When SnHf$_5$Se$_{12}$ in F222, no. 22 is calculated with DFT (PBEsol) (remark: doubtful: the cell and its end members may not have kept one structure), the energy of mixing from SnSe2 and HfSe2 in the Fdd2 structure is 28.71 meV/atom.